DFT results

- Fe₂KS₃ (space group Cmcm, orthorhombic): DFT-HSE06 calculated bandgap energy 2.4 eV